{"formula": "a free-standing (-111) film of 5 cation layers cut from monoclinic (P21/c) HfO2", "case": "in-plane lattice relaxed, with areas as cut, bare", "xc": "r2SCAN+rVV10", "remark": "not checked against measurements", "mean effective coordination number CN_eff for cation plane 1 from the top surface and its counterpart from the bottom surface": 5.9, "mean effective coordination number CN_eff for cation plane 2 from the top surface and its counterpart from the bottom surface": 6.8, "mean effective coordination number CN_eff for cation plane 3 from the top surface and its counterpart from the bottom surface": 6.8}
{"formula": "hexagonal GeO2", "case": "oxygen divacancy (Va_{O}–Va_{O}), charge -1, spin 1/2, about C2 symmetry, nucleus: O with 2 Ge at 1.73 to 1.75 Å, 3.57 Å from the atom with the most spin, mean of 2 alike", "xc": "HSE06", "¹⁷O isotropic hyperfine coupling constant [MHz]": -6.19, "¹⁷O anisotropic hfi parameter (A∥ − a)/2 [MHz]": -0.30, "eQV_zz/h at the ¹⁷O nucleus [MHz]": -7.64, "asymmetry parameter η": 0.56, "atomic spin population (Voronoi partitioning) [electrons]": 0.005, "PAW-sphere s spin population of the atom [electrons]": 0.001}
{"formula": "bcc molybdenum with its (111) face coated by a thin layer of melt-quenched TiN", "case": "44 atoms/nm² layer, averaged over 2 samples, 155 Å² surface cell", "xc": "PBEsol + Boltzmann transport", "remark": "the same calculation in r2SCAN missed its lab check; a learned potential made the layer; so thin a layer can crystallize, which makes the result depend on the cell; a lower electronic state was found but not used", "fraction of drift momentum lost in surface scattering, 1 - p (0 if specular)": 0.787, "resistivity size-effect coefficient per surface, Δρ × t, thick-film limit [μΩ cm nm]": 8.85}
{"formula": "gaseous AlC6H17N2, the monomer of Al2(C4H11N2)2(Me)4 (C4H11N2 has SMILES CC(C)(C)N[NH-])", "case": "from the crystal with space group Pca21, 4 formula units per primitive cell, hypothetical packing copied from the Ga analogue, an ordered model of a disordered crystal", "xc": "rev-vdW-DF2", "dipole moment μ [D]": 2.86}
{"formula": "dissociation of adsorbed SiF2I into SiFI* and F* on Si-terminated NiSi2(111)", "xc": "harmonic transition-state theory on r2SCAN+rVV10//rev-vdW-DF2", "remark": "the same calculation in rev-vdW-DF2 missed its lab check on barriers", "log10 k_fwd (s⁻¹) at 200 °C": 1.4, "log10 k_fwd (s⁻¹) at 300 °C": 3.4, "log10 k_fwd (s⁻¹) at 400 °C": 4.7, "log10(k_rev/s⁻¹) at 300 °C, per site at unit coverages": 5.2}
{"formula": "asymmetric 50.1° grain boundary (2 -3 0)/(-2 8 -7) (Σ39) in CsCl-type NiAl", "xc": "RPBE", "remark": "not checked against measurements", "grain-boundary energy γ_GB [J/m^2]": 1.1}
{"formula": "zinc-blende Si0.5Ge0.5", "case": "migration of the B interstitial, an ordered alloy, path: the lowest for long-range travel, charge +1", "xc": "HSE06", "remark": "a rival form or path lies close; not checked against measurements", "ΔP_min, lowest principal value of the transition-state elastic dipole tensor less the orientational average of the ground-state one (P > 0 for expansion) [eV]": -9.9, "intermediate principal component of the activation elastic dipole, saddle point minus orientation-averaged ground state (positive if it expands the crystal) [eV]": -7.8, "maximum eigenvalue of the elastic dipole difference P_saddle − ⟨P_gs⟩, with ⟨ ⟩ the average over orientations (positive = expansive) [eV]": 9.7}
{"formula": "gas-phase reaction SeHBr → Se + HBr", "xc": "CCSD(T)//PBE0-D3(BJ)", "remark": "not checked against measurements", "heat of reaction at 298 K (ΔH, negative if exothermic) [kJ/mol]": 150.4}
{"formula": "corundum (Al2O3)", "case": "Ru interstitial (Ru_{i}), ground-state configuration in each charge state", "xc": "r²SCAN", "remark": "not checked against measurements", "relaxation volume (charge state +3, electron reservoir at the VBM) [Å3]": 19.6, "relaxation volume of the defect with charge +3, electron chemical potential at the CBM [Å3]": 43.5}
{"formula": "the reaction CH3N(CH2)NH2* → CH2N(CH2)NH2* + H* on Ir(111)", "xc": "RPBE//rev-vdW-DF2", "forward barrier E_a,fwd, referenced to the adsorbed reactant [eV]": 0.78}
{"formula": "the gas-phase dissociative ionization e⁻ + Fe(NO) → Fe + NO⁺ + 2 e⁻", "xc": "B2GP-PLYP-D3(BJ)//ωB97X-D3(BJ)", "remark": "not checked against measurements; a ground state's spin is unsure", "thermodynamic energy threshold E_thr at 0 K [eV]": 9.97}
{"formula": "a-MoO3 surface (4.1 OH nm⁻²) representing the native oxide of molybdenum", "case": "reaction O-H* + MoO2Br2 → O-MoOBr2(OH)*, 1.46 nm² surface unit cell, gas-phase pressure of 10 Pa", "xc": "transition-state theory on optB88-vdW//r2SCAN+rVV10", "remark": "r2SCAN+rVV10 missed its lab check on sticking probabilities; an upper limit; from a constrained structure, not a true saddle; one patch of a glass that a learned potential made; with estimated vibrations", "lg(k/s⁻¹) for the reaction starting from the adsorbed state, 250 °C": 7.9}
{"formula": "subsurface interstitial N under the Si-terminated hexagonal MoSi2(10-11) surface", "case": "1.4 × 10¹⁴ N atoms/cm², most stable position in the 2.15–4.3 Å depth range", "xc": "r2SCAN+rVV10 on rescaled rev-vdW-DF2 geometries", "remark": "the same calculation in rev-vdW-DF2 missed its lab check on pure metals", "absorption energy of N relative to NH3(g) − 3/2 H2(g) (negative = exothermic) [eV]": 2.98, "energy relative to adsorbed N [eV]": 2.53}
{"formula": "h-BN", "sg": "P63/mmc, No. 194", "case": "Li atom occupying a B lattice site (Li_{B})", "xc": "r2SCAN+rVV10 with HSE06 band edges", "remark": "the host's gap may be too narrow", "acceptor ionization energy (-1/0) [eV]": 2.62, "charge-state transition level (-1/0) under the CBM [eV]": 2.89}
{"formula": "gas-phase dissociation ZnMe(OtBu) → ZnMe + OtBu", "xc": "B2GP-PLYP-D3(BJ)//ωB97X-D3(BJ)", "remark": "not checked against measurements", "bond dissociation energy (BDE) at 0 K [eV]": 3.90}
{"formula": "HN(CH3)2 on β-Mo2N(001) with both Mo and N atoms in the terminating layer", "xc": "detailed balance with unit sticking on optB88-vdW//rev-vdW-DF2", "remark": "the same calculation in rev-vdW-DF2 missed its lab check on binding energies", "desorption rate constant at 200 °C, log10(k/s⁻¹)": 1.5, "desorption rate constant at 300 °C, log10(k/s⁻¹)": 4.1, "desorption rate constant at 400 °C, log10(k/s⁻¹)": 6.0}
{"formula": "clean RuAl(110)", "case": "N atom (in N2; bonded to N) of reacted N2O (split into N2 (on Ru) and O (on Al and Ru)), surface coverage 1.00 nm⁻²", "xc": "PBEsol ΔSCF on r2SCAN+rVV10 geometries", "remark": "not checked against measurements; other products may be lower", "core-level N 1s binding-energy shift (relative to N bonded to N and O in gaseous N2O, after adding the adsorbate-free surface's work function) [eV]": -8.98}
{"formula": "bare TiN(100)", "case": "MoCl5 adsorbed on a full inhibitor layer of trichloro(propyl)silane (bound by Si(nPr)Cl3 → SiC3H7Cl2* + Cl*; 1.7 per nm²), less one molecule per cell,, 1.78 nm² cell", "xc": "transition-state theory on rev-vdW-DF2//r2SCAN+rVV10", "remark": "not checked against measurements; its electronic state is in doubt; with estimated vibrations", "k_B T² d ln k_des/dT for molecular desorption at 400 °C [eV]": 4.95, "common logarithm of k_des in s⁻¹ for the molecularly adsorbed species leaving intact at 250 °C": -28.5, "common logarithm of k_des in s⁻¹ for the molecularly adsorbed species leaving intact at 400 °C": -17.8, "common logarithm of k_des in s⁻¹ for the molecularly adsorbed species leaving intact at 550 °C": -11.1}
{"formula": "the gas-phase dissociative ionization e⁻ + Co(CO)2(NO) → Co(CO)(NO) + CO⁺ + 2 e⁻", "xc": "B2GP-PLYP-D3(BJ)//ωB97X-D3(BJ)", "remark": "not checked against measurements", "thermodynamic energy threshold E_thr at 0 K [eV]": 15.45}
{"formula": "Si(111) with a single hydrogen atom chemisorbed on each first-layer silicon atom", "case": "etch step (*Si)3Si• + HCl(g) → (*Si)3SiCl + H(g) (the dangling bond taking Cl from HCl), simulation cell of 1.15 nm²", "xc": "HSE06-D3(BJ)//r2SCAN+rVV10 with a ωB97M-V cluster correction", "remark": "r2SCAN+rVV10 missed its lab check on barriers; semilocal DFT tends to lower or remove radicals' barriers", "energy barrier from the adsorbed reactants to the transition state [eV]": 0.91, "saddle-point energy relative to the separated-reactant asymptote [eV]": 0.78, "reverse activation energy relative to the adsorbed products [eV]": 0.53}
{"formula": "reaction Ti(CH3CH(CH2)CH3)I3* + H* → TiI3* + CH3CH(CH3)CH3* on Al-terminated γ-TiAl(110)", "xc": "RPBE//rev-vdW-DF2", "remark": "this method puts whole depositions too far uphill", "reaction energy for separately adsorbed reactants and products [eV]": -0.76}
{"formula": "NH3* + I* → NH2* + HI* on Al-terminated Al3Ti(110)", "xc": "harmonic transition-state theory on RPBE//rev-vdW-DF2", "log10(k_rev/s⁻¹) at 300 °C, per site at unit coverages": 8.9}
{"formula": "the gas-phase reaction WOI4 → WOI3 + I", "xc": "a collision-limit estimate on CCSD(T)//PBE0-D3(BJ) with Lindemann falloff", "remark": "not checked against measurements", "upper bound on the rate constant as log10(k/s⁻¹), 300 °C, 100 Pa N2": 3.5}
{"formula": "bare Ru(0001)", "case": "reaction HfCpCl3 → C5H4Cl3Hf* + H* (by C-H scission; HfCpCl3 = trichloro(cyclopentadienyl)hafnium), 1.01 nm² cell, gas at 10 Pa", "xc": "transition-state theory on optB88-vdW//r2SCAN+rVV10", "remark": "r2SCAN+rVV10 missed its lab check on sticking probabilities", "log k_b (base 10, backward reaction, s⁻¹) at 250 °C": 7.2, "log10 of the reactive uptake coefficient at 250 °C": 0.0}